Simulation summary

Task: estimate the r2SCAN result for AlGaCu2Te4 in I-4.
Answer: magnetic moment per atom 0.00 μ_B/atom

Task: estimate the r²SCAN+rVV10 result for TiPb15O17 in Pmm2.
Answer: volume per atom 18.6 Å3/atom